First-principles data

tetragonal Nb3Pd2 [I4/mmm], ε_biax = +3% in the (001) plane, all other strains zero
functional: TPSS
electronic density of states near the Fermi level (within about 0.2 eV): 0.872 states/eV per atom

orthorhombic Ni2CuAl [Pmmm]
functional: DFT-r2SCAN
electronic density of states near the Fermi level (within about 0.2 eV): 0.343 states/eV per atom
average band velocity magnitude at E_F: 5.562 10⁵ m/s
direction-averaged Drude plasma frequency: 5.441 eV
direction-averaged ρλ: 10.89 10⁻¹⁶ Ω m²
energy difference ΔE with respect to the P4/mmm phase: 37.05 meV/atom

hexagonal YNi2Ge [P63/mmc]
functional: DFT-r2SCAN
electronic density of states near the Fermi level (within about 0.2 eV): 0.600 states/eV per atom

rhombohedral V3IrGeSi3 [R3]
functional: r2SCAN+rVV10
electronic density of states near the Fermi level (within about 0.2 eV): 0.620 states/eV per atom

Ca2ZrFeO6 [Fm-3m], on the lattice of Ba2ZrFeO6
functional: DFT-PBEsol
electronic density of states near the Fermi level (within about 0.2 eV): 0.378 states/eV per atom
spin polarisation in the vicinity of the Fermi level: -99.95 %
highest spin moment of any atom: 1.656 μ_B

tetragonal TaSb2 [P4/nmm]
functional: vdW-DF-cx
electronic density of states near the Fermi level (within about 0.2 eV): 0.576 states/eV per atom

trigonal PdCu2 [P-3m1]
functional: DFT-PBEsol
electronic density of states near the Fermi level (within about 0.2 eV): 0.408 states/eV per atom
average band velocity magnitude at E_F: 7.242 10⁵ m/s

orthorhombic Hf2CrN3 [Immm]
functional: SCAN
electronic density of states near the Fermi level (within about 0.2 eV): 0.244 states/eV per atom
spin polarisation in the vicinity of the Fermi level: -14.77 %
highest spin moment of any atom: 2.844 μ_B